DFT results

Crystal & System & Functional & Remark & Hf 4f7/2 core-level shift with respect to the substrate line [eV] \\
\hline
amorphous HfO2 with 6.7 OH per nm² & surface Hf atom (bonded to 6 O, and to N of the adsorbate; 3.2 Å below the adsorbate-free surface's top heavy atom) beside intact adsorbed MeNH2, coverage 0.84 per nm² & PBEsol ΔSCF on r²SCAN+rVV10 geometries & its lab check passed, but had no case like this; one small patch, and a learned potential made the glass; less sure for a transition metal in a compound & 0.19 \\